Calculated properties

formula, system, method, remark, I_IR per cell (E ⊥ surface) [km/mol]
α-cristobalite SiO2(101) with 4.9 single silanols per nm², "band of the bend of SH bonded to Hf (mixed with the bend of OH bonded to Hf and Si; one mode per cell) at the reacting site after the step O-Hf(OMe)3* + H2S → O-Hf(OMe)2(SH)* + MeOH (earlier: Hf(OMe)4 monomer binds at O-H and loses OMe as MeOH), 1.6 nm² cell", rev-vdW-DF2, "not checked against measurements; the product may have lower forms; less sure, as it couples to atoms that were held", 5.7